First-principles data

Q: What does HSE06 ΔSCF on r2SCAN+rVV10 geometries give for a surface Mg atom (bonded to 5 O, and to O of the adsorbate; level with the adsorbate-free surface's top heavy atom; one of 2 alike) beside intact adsorbed CoCp(CO)2 on clean (100) surface of MgO (coverage 0.71 per nm²) (remark: its lab check passed, but had no case like this; its calibration, in a metal, may not carry over)?
A: The BE(Mg 2p3/2) relative to E_vac of the surface prior to adsorption (single-line experimental calibration) is 53.84 eV.